First-principles data

* hydroxylated (1̄11) surface of monoclinic HfO₂ with terminal and bridging OH coverages of 2.3 and 2.3 nm⁻², respectively, HfCl4 adsorbed on a full inhibitor layer of aniline (bound by aniline + OH* → C6H6N* + H2O; 4.6 per nm²), less one molecule per cell,, 1.31 nm² supercell: transition-state theory on HSE06-D3(BJ)//r2SCAN+rVV10 (remark: not checked against measurements; with estimated vibrations) Arrhenius parameter Ea of molecular desorption at 250 °C 0.70 eV, decadic logarithm of the molecular desorption rate constant in s⁻¹ at 150 °C 10.1, decadic logarithm of the molecular desorption rate constant in s⁻¹ at 250 °C 11.7, decadic logarithm of the molecular desorption rate constant in s⁻¹ at 350 °C 12.8